First-principles data

Q: What does r²SCAN+rVV10 on rev-vdW-DF2 geometries give for an ordered monolayer of the amine C12H27N (R-NH2 → RNH2*, R = dodecyl) on pristine m-HfO$_2$(001) (2.53 molecules per nm², 2 per cell) (remark: not checked against measurements; includes a rearrangement of the surface)?
A: The reaction energy per molecule (from the uncoated surface and the gas, negative if favourable) is -2.76 eV.

Q: What does optB88-vdW on rev-vdW-DF2 geometries give for an ordered monolayer of the alkyne C14H26 (R-C≡CH → RCC* + ½ H2, R = dodecyl) on clean copper (100) surface (5.26 molecules per nm², 2 per cell) (remark: not checked against measurements)?
A: The reaction energy per molecule (from the uncoated surface and the gas, negative if favourable) is -2.29 eV.